DFT results

At the TASK on r2SCAN geometries level, Si-doped InGaZnO₄ (R3m, 6.25% of In sites, 7.7×10²⁰ cm⁻³) (crystal with Ga and Zn in separate layers, periodic array of neutral dopants, at the undoped r2SCAN lattice, no spin-orbit coupling) (remark: not checked against measurements) shows a scattering potential of the dopant for conduction electrons (product of cell volume and r.m.s. matrix element, wave vector change 0.60 Å⁻¹, 1.09 eV from the band edge) of 24 eV Å³.
According to rev-vdW-DF2, Al(iPr-amd)(C2H5) adsorbed on Al/Co-terminated CoAl(110) (iPr-amd: N,N'-diisopropylacetamidinate) (remark: this method missed its lab check) has a ΔEf [Al(s), CH₄(g), NH₃(g), H₂(g) reference] of 5.02 eV.